DFT results

Compound	Symmetry	Method	r2SCAN plasma frequency [eV]	Line resistivity at 8 nm linewidth and 300 K (square cross-section, r2SCAN) [μΩ-cm]	ρ$_{ph}$(77 K) from Ziman's formula with r2SCAN [μΩ-cm]	Phonon-limited (1/ρ)(dρ/dT) at T = 300 K from r2SCAN [% per K]	Drude momentum relaxation time at T = 300 K calculated with r²SCAN [fs]	Maximum-to-minimum directional resistivity ratio from the r²SCAN functional
Ni$_2$AlSi (nickel aluminum silicide)	P6$_3$/mmc	DFT-r2SCAN	5.86	15.5	0.55	0.40	24.6	1.87